Within r2SCAN on r2SCAN+rVV10 geometries, intact adsorbed hexafluoroacetylacetone (enol) on amorphous SiO2 with 4.1 OH per nm² (coverage 0.69 per nm²) (remark: one small patch, and a learned potential made the glass; the surface is metastable, as it has a lower form) is found to have a vacuum-level shift upon adsorption (vs. the adsorbate-free surface) of 0.11 eV.

Within r2SCAN on r2SCAN+rVV10 geometries, intact adsorbed NH on hydroxyl-terminated α-Al2O3(0001) at a bridging OH coverage of 15.3 nm⁻² (adsorption density 0.73 nm⁻²) (remark: at best metastable, as a reacted form is lower) is found to have a vacuum-level shift upon adsorption (vs. the adsorbate-free surface) of 0.52 eV.

Within r2SCAN on r2SCAN+rVV10 geometries, intact adsorbed MoO2Cl2 on clean m-HfO2(001) (adsorption density 0.95 nm⁻²) (remark: the surface is metastable, as it has a lower form; partly dissociated, with a bond stretched by over 18%; at best metastable, as a reacted form is lower; a bond of the surface opens) is found to have a vacuum-level shift upon adsorption (vs. the adsorbate-free surface) of 0.90 eV.

Within r2SCAN on r2SCAN+rVV10 geometries, the adsorbed product of the step N-H* + Hf(NEt2)4 → N-Hf(NEt2)3* + HNEt2 on Si3N4(0001) (β phase, NH2: 6.0 nm⁻², NH: 6.0 nm⁻²) (adsorption density 0.67 nm⁻²) (remark: the product may have lower forms) is found to have a vacuum-level shift upon adsorption (vs. the adsorbate-free surface) of 0.37 eV.

Intact adsorbed Ta(NMe2)5 on amorphous InGaZnO4 with 6.9 OH groups/nm² (adsorption density 0.86 nm⁻²) was studied in r2SCAN on r2SCAN+rVV10 geometries (remark: one small patch, and a learned potential made the glass; the surface is metastable, as it has a lower form; at best metastable, as a reacted form is lower), where its vacuum-level shift upon adsorption (vs. the adsorbate-free surface) equals -0.59 eV.

Intact adsorbed HCHO on p(2×2) asymmetric-dimer reconstruction of clean Si(100) (adsorption density 0.85 nm⁻²) was studied in r2SCAN on r2SCAN+rVV10 geometries, where its vacuum-level shift upon adsorption (vs. the adsorbate-free surface) equals -0.09 eV.

Within r2SCAN on r2SCAN+rVV10 geometries, intact adsorbed N2 on clean AlN(10-10) surface (adsorption density 1.08 nm⁻²) is found to have a vacuum-level shift upon adsorption (vs. the adsorbate-free surface) of -0.35 eV.

The adsorbed product of the step SiMe3(NMe2) → SiMe3* + NMe2* on clean wurtzite ZnO(10-10) (adsorption density 0.75 nm⁻²) was studied in r2SCAN on r2SCAN+rVV10 geometries (remark: the product may have lower forms), where its vacuum-level shift upon adsorption (vs. the adsorbate-free surface) equals -0.65 eV.

The adsorbed product of the step OH* + CF3COOH → O2CCF3* + H2O on hydroxyl-covered anatase TiO2(001) with a terminal OH density of 4.7 × 10¹⁴ cm⁻² (adsorption density 0.78 nm⁻²) was studied in r2SCAN on r2SCAN+rVV10 geometries (remark: the real surface's full reconstruction is left out; the product may have lower forms), where its vacuum-level shift upon adsorption (vs. the adsorbate-free surface) equals 0.36 eV.